Simulation summary

According to MS-PBEl, Ga4SSe3Te2 [R3m] (remark: doubtful: it includes the strain energy of another functional's geometry) has a formation energy of -0.29 eV per atom.
According to GGA-PBEsol, ScCo4Zn [F-43m] has a formation energy of -0.21 eV per atom.
At the MACE-MPA-0 (machine-learned potential) level, W5Mo4 [C2/m] shows a formation energy of 0.00 eV per atom.
According to LDA, ZrNbGaC [P63mc] has a formation energy of -0.74 eV per atom.
At the HSE level, Sr2CdPAs [P2_1/m] shows a formation energy of -0.98 eV per atom.
According to AM05, Sc4Te5Se [C2] has a formation energy of -1.26 eV per atom.
At the optB86b-vdW level, Cd2Mg5S7 [R3m] (remark: doubtful: it includes the strain energy of another functional's geometry) shows a formation energy of -1.32 eV per atom.
At the mBEEF level, Co3PtGeSi3 [R3] (remark: doubtful: it includes the strain energy of another functional's geometry) shows a formation energy of -0.39 eV per atom.
At the PBEsol+D3(BJ) level, Ag2CdSiS2Se2 [Fmm2] (remark: doubtful: it includes the strain energy of another functional's geometry) shows a formation energy of -0.33 eV per atom.
At the rev-vdW-DF2 level, CaGaN [P4/mmm] shows a formation energy of -0.59 eV per atom.
According to r²SCAN, Cu3Sc2AlO6 [C2/m] has a formation energy of -2.49 eV per atom.
At the LDA level, ScGe2NbO8 [I-4] (remark: doubtful: it includes the strain energy of another functional's geometry) shows a formation energy of -2.70 eV per atom.